Computed values

Ru in P63/mmc, cleavage through a sheet of Cu on Ru sites in the (0001) plane, 15.79 Cu per nm² or 1 per primitive cell of the plane, neutral cell, cut between atomic planes 2.13 Å apart, with Cu on the relaxed surface after cleaving; r2SCAN meta-GGA; partial charge on copper from Bader analysis: 0.00 e; nearest Cu–Ru separation: 2.605 Å; vertical position of Cu with respect to the outermost host atom (positive outward): 2.09 Å
clean Cu(111) surface, surface Cu atom (bonded to H and 9 Cu, and to B of the adsorbate; 0.1 Å above the adsorbate-free surface's top heavy atom) beside the adsorbed product of the step B2H6 → H* + B2H5* (B2H6 dissociates at its B-H bond), coverage = 1.14/nm2; r²SCAN on r²SCAN+rVV10 geometries (remark: the product may have lower forms); Bader charge on Cu in the ground state: 0.10 e; Bader charge of Cu with the core hole (hole charge included): 0.61 e
rhodium monosilicide in #62, copper diffusion by exchange with a vacancy, substitutional on the Si site, paired with a Si vacancy, b < a < c setting; r2SCAN meta-GGA; net Bader charge of the Cu atom in the transition state: 0.02 e; μ(Cu) at the transition state: 0 μ_B; relaxation volume at the saddle point: -1.5 Å^3; d_min(Cu-Si) at the TS: 2.24 Å; d_min(Cu-Rh) at the TS: 2.46 Å
gold in #225, substitutional copper atom (Cu_Au); r2SCAN meta-GGA; partial charge on copper from Bader analysis: 0.44 e; local magnetic moment on Cu: 0 μ_B; relaxation volume: -5.0 Å^3; nearest Cu–Au separation: 2.86 Å